[ωB97M-V//ωB97X-D3(BJ)] gaseous MoOCl2(NHMe2), name: dichloro(dimethylamine)oxomolybdenum (remark: not checked against measurements; a ground state's spin is unsure): AEA = 1.21 eV